Computed values

Formula & Space group & Method & Remark & Relative energy E_rel (reference: P4mm structure) [meV per atom] \\
\hline
ferroelectric LiNbO3 & R3c & TPSSh & doubtful: it includes the strain energy of another functional's geometry & -70.99 \\